Task: estimate the GW (G0W0@HSE06) result for CsSrH3 (space group Pm-3m) (start: HSE06).
Answer: calculated bandgap 5.67 eV